First-principles data

V_O with 2 added H near the a-Al<sub>2</sub>O<sub>3</sub>/a-SiO<sub>2</sub> interface (1.2 Å into the amorphous Al2O3 from interface 1) was studied in DFT-HSE06 (remark: one site in one model; shallow levels aren't counted; the passivant doesn't stay bonded at the defect; a nearby site is lower; a lower state of another sort isn't counted; includes a wider rearrangement of the stack), where its stable charge with the Fermi level at the VBM of amorphous Al2O3 equals 4 e and its stable charge with the Fermi level at the CBM of amorphous Al2O3 equals 0.00 e.